[r²SCAN] Si [Fd-3m, no. 227], carbon impurity on a silicon site at a pure-edge Lomer dislocation, Burgers vector 1/2⟨110⟩, line along ⟨110⟩, glide plane (001), core structure: 5/7 ring, one defect per 15.4 Å of line (remark: the crystal between the cell's cores is strongly sheared): distance between C and its closest neighboring atom at the core, charge 0 = 1.92 Å, Loewdin partial charge of the carbon atom at the dislocation core, for overall defect charge 0 = -0.85 e, separation between the most favourable binding site and the centre of the dislocation core in charge state 0 = 4.0 Å, excess Voronoi volume of its most stable site in the clean dislocation core, for charge state 0 = -10.9 %